{"formula": "RaTl2Po2", "sg": "R-3m", "xc": "r2SCAN+rVV10", "splitting of the top two valence bands [eV]": 0.64}
{"formula": "RbCsSeS", "sg": "P3m1, No. 156", "xc": "r2SCAN+rVV10", "avg. Bader vol. (Cs) [Å^3]": 41.0, "avg. Bader vol. (Rb) [Å^3]": 29.1, "avg. Bader vol. (Se) [Å^3]": 40.9, "avg. Bader vol. (S) [Å^3]": 35.4}
{"formula": "Mn₂Ba₂CsF₁₁", "sg": "I4/mmm, No. 139", "xc": "r2SCAN+U", "Néel temperature [K]": 4.0, "mean-field ordering temperature [K]": 103, "paramagnetic Curie–Weiss temperature [K]": -98, "spin wave (SW) bandwidth WSW [meV]": 4.7, "maximum spin-wave velocity [km/s]": 2.9, "lowest magnon velocity [km/s]": 0.87}
{"formula": "spinel Rh₂CdO₄", "xc": "r²SCAN", "EFG Vzz (Cd) [×10²¹ V/m²]": 0.00, "EFG Vzz (Rh) [×10²¹ V/m²]": -1.57, "asymmetry parameter of the electric field gradient at Rh": 0.00, "EFG Vzz (O) [×10²¹ V/m²]": -1.08, "asymmetry parameter of the electric field gradient at O": 0.00, "magnitude of the O quadrupole coupling constant [MHz]": 0.670}
{"formula": "NpRb₂Si₃O₉", "sg": "P6₃/m, No. 176", "xc": "r2SCAN+U", "volume per atom [Å³/atom]": 15.9}
{"formula": "MoEuO₄Cl", "sg": "P1̄, No. 2", "xc": "r²SCAN", "net magnetization [T]": 0.55}
{"formula": "ThVB4", "sg": "Cmmm", "xc": "r²SCAN", "modulus of elasticity in shear [GPa]": 192, "Young's modulus [GPa]": 442, "Poisson's ratio": 0.15, "mass per unit volume [g/cm^3]": 8.19, "bulk modulus −V(∂P/∂V) [GPa]": 210, "AU": 0.18}
{"formula": "ZnTmCsS₃", "sg": "Cmcm, No. 63", "xc": "r2SCAN+rVV10", "electron occupation of the 5p subshell per cesium atom": 6.0, "mean energy of the filled cesium 5p states measured from the valence band edge [eV]": -7.56, "electron occupation of the 5d subshell per thulium atom": 1.9, "electron occupation of the 3d subshell per zinc atom": 10, "mean energy of the filled zinc 3d states measured from the valence band edge [eV]": -6.12, "electron occupation of the 3p subshell per sulfur atom": 5.0}
{"formula": "Sn₂RhCoLa", "sg": "P4/nmm, No. 129", "xc": "r²SCAN", "volume per atom [Å³/atom]": 21.1}
{"formula": "FeRh₂Si", "sg": "I4/mmm, No. 139", "xc": "r²SCAN", "normalized volume derivative of the magnetic moment, (V/M)(dM/dV)": 0.33, "bulk modulus −V(∂P/∂V) [GPa]": 239}
{"formula": "CsReP₂O₈", "sg": "P3̄, No. 147", "xc": "r²SCAN", "electron band mass [m_e]": 3.90}
{"formula": "PdCo₂", "sg": "I4/mmm, No. 139", "xc": "r²SCAN", "NN Co–Co separation [angstrom]": 2.45, "NN Pd–Pd separation [angstrom]": 2.62}